Relaxed structures from a DFT study of a free-standing 0.62 nm thick (010) film of TiSi2 (Fddd); with a the shortest axis and c the longest, 9 atomic layers, both faces Si-terminated and cut 0.72 Å above the next Ti layer, with 4.9 H atoms/nm² adsorbed in an ordered layer on the top face

They can include metastable forms, forms that only their symmetry keeps from distorting, and reference structures, such as a clean host or a free molecule. Many lattices were held, and may come from another functional.

A film (1 H, 6 Si and 3 Ti atoms), relaxed in PBEsol:
10
Lattice="4.7813 0 0 2.3906 4.2622 0 0 0 20.6" pbc="T T F"
Si 3.944 2.238 7.617
Ti 2.44 4.159 8.242
Si 1.334 1.968 8.88
Si 4.816 4.08 9.317
Ti 3.65 1.935 10.227
Si 2.475 4.088 10.966
Si 1.229 1.948 11.529
Ti 4.854 4.095 12.11
Si 3.28 2.225 12.842
H 3.48 0.721 13.473

A film (1 H, 6 Si and 3 Ti atoms), relaxed in PBEsol:
10
Lattice="4.7813 0 0 2.3906 4.2622 0 0 0 20.6" pbc="T T F"
Si 3.615 2.334 7.572
Ti 4.586 0.05 8.167
Si 5.874 2.122 8.788
Si 4.596 4.228 9.232
Ti 3.41 2.113 10.195
Si 7.009 4.242 10.879
Si 5.874 2.112 11.431
Ti 4.607 4.208 12.059
Si 3.907 1.752 12.785
H 3.765 3.23 13.483

A film (1 H, 6 Si and 3 Ti atoms), relaxed in r2SCAN:
10
Lattice="4.7813 0 0 2.3906 4.2622 0 0 0 20.6" pbc="T T F"
Si 3.626 2.358 7.55
Ti 4.563 0.053 8.148
Si 5.852 2.122 8.792
Si 4.571 4.228 9.209
Ti 3.387 2.117 10.202
Si 6.99 4.247 10.885
Si 5.85 2.13 11.398
Ti 4.588 4.235 12.09
Si 3.99 1.72 12.815
H 3.822 3.18 13.504

A film (1 H, 6 Si and 3 Ti atoms), relaxed in PBEsol:
10
Lattice="4.7813 0 0 2.3906 4.2622 0 0 0 20.6" pbc="T T F"
Si 3.784 1.884 7.634
Ti 2.65 4.06 8.29
Si 1.406 1.964 8.791
Si 5.038 4.132 9.29
Ti 3.863 1.984 10.264
Si 2.671 4.119 11.09
Si 1.386 2.006 11.329
Ti 5.076 4.223 12.104
Si 3.35 2.356 12.805
H 4.47 3.215 13.636

A film (1 H, 6 Si and 3 Ti atoms), relaxed in r2SCAN:
10
Lattice="4.7813 0 0 2.3906 4.2622 0 0 0 20.6" pbc="T T F"
Si 3.739 1.831 7.618
Ti 2.662 4.046 8.276
Si 1.392 1.967 8.771
Si 5.05 4.15 9.278
Ti 3.88 1.999 10.274
Si 2.686 4.131 11.158
Si 1.415 2.006 11.264
Ti 5.092 4.226 12.126
Si 3.284 2.416 12.842
H 4.493 3.171 13.625
